Computed values

When tetragonal Al₅Ti₂Sc (space group I4/mmm) is calculated with linear response in PBEsol, the dimensionless e-ph coupling constant is 0.26.
We ran linear response in r²SCAN on orthorhombic Ti₄SiC₂ (space group Cmcm) and found that its dimensionless e-ph coupling constant is 0.31.
When cubic Pd₂₀Y₃P₆ (space group Fm-3m) is calculated with linear response in r²SCAN, the dimensionless e-ph coupling constant is 0.52.
We ran linear response in r²SCAN on C15 Cr₂Ti and found that its dimensionless e-ph coupling constant is 0.24.
When orthorhombic NbTi₃C₄ (space group Cmmm) is calculated with linear response in r²SCAN, the dimensionless e-ph coupling constant is 0.41.
When hexagonal CuScSi (space group P-62m) is calculated with linear response in r²SCAN, the dimensionless e-ph coupling constant is 0.12.
When rocksalt ScAs is calculated with linear response in r²SCAN, the dimensionless e-ph coupling constant is 0.10.
When B11 CuTi is calculated with linear response in r²SCAN, the dimensionless e-ph coupling constant is 0.31.
We ran linear response in r²SCAN on Nb2VC2 (space group C2/m) and found that its dimensionless e-ph coupling constant is 0.37.
When rhombohedral ZnY₄S₃ (space group R-3m) (spin-orbit: if heavy) is calculated with linear response in r²SCAN, the dimensionless e-ph coupling constant is 0.55.
We ran linear response in r²SCAN on hexagonal Mg₆Li (space group P6₃/m) (spin-orbit: if heavy) and found that its dimensionless e-ph coupling constant is 0.22.
We ran linear response in r²SCAN on FeB-type HfSi and found that its dimensionless e-ph coupling constant is 0.14.
Measurements on TaC (Fm-3m) find an electron–phonon coupling constant of 0.62. We ran linear response in PBEsol on rocksalt TaC (space group Fm-3m) and found that its dimensionless e-ph coupling constant is 0.75.
When Ni3PtSi4 (space group P21/m) is calculated with linear response in r²SCAN, the dimensionless e-ph coupling constant is 0.29.
When tetragonal Zr₂Ge (space group I4/mcm) is calculated with linear response in r²SCAN, the dimensionless e-ph coupling constant is 0.25.
We ran linear response in PBEsol on cubic Ti₃ZrN₄ (space group Pm-3m) and found that its dimensionless e-ph coupling constant is 0.76.
When τ4-Al₃FeSi₂ (space group Pbcn) is calculated with linear response in r²SCAN, the dimensionless e-ph coupling constant is 0.51.
We ran linear response in r²SCAN on Hf5Ga2C3 (space group R-3m) and found that its dimensionless e-ph coupling constant is 0.30.
When ZrB (space group R-3m) is calculated with linear response in r²SCAN, the dimensionless e-ph coupling constant is 0.21.
When cubic Al₃S₄ (space group Fd-3m) is calculated with linear response in r²SCAN, the dimensionless e-ph coupling constant is 0.41.
When orthorhombic In₄RhCa (space group Pmma) is calculated with linear response in r²SCAN, the dimensionless e-ph coupling constant is 0.21.
When rhombohedral TaZrC₂ (space group R-3m) is calculated with linear response in PBEsol, the dimensionless e-ph coupling constant is 0.51.
We ran linear response in r²SCAN on hexagonal Ti₂GeN (space group P6₃/mmc) and found that its dimensionless e-ph coupling constant is 0.46.
We ran linear response in r²SCAN on orthorhombic In₅AuBa₂ (space group Amm2) and found that its dimensionless e-ph coupling constant is 0.50.
When Y2Rh3Ga5 (space group Ibam) is calculated with linear response in r²SCAN, the dimensionless e-ph coupling constant is 0.33.
When niccolite (NiAs) is calculated with linear response in r²SCAN, the dimensionless e-ph coupling constant is 0.47.
We ran linear response in r²SCAN on orthorhombic Ga₃Cu₅Sc₂ (space group Cmc2₁) and found that its dimensionless e-ph coupling constant is 0.32.
We ran linear response in r²SCAN on MnP-type MoAs and found that its dimensionless e-ph coupling constant is 0.49.
We ran linear response in r²SCAN on orthorhombic Al₂Ca₃Ge₂ (space group Immm) and found that its dimensionless e-ph coupling constant is 0.28.
When orthorhombic NbTaB₃ (space group Cmcm) is calculated with linear response in r²SCAN, the dimensionless e-ph coupling constant is 0.44.
When α-AlTi₃C₂ is calculated with linear response in r²SCAN, the dimensionless e-ph coupling constant is 0.20.
We ran linear response in r²SCAN on orthorhombic RhLa₃Se₂ (space group Immm) (spin-orbit: if heavy) and found that its dimensionless e-ph coupling constant is 0.53.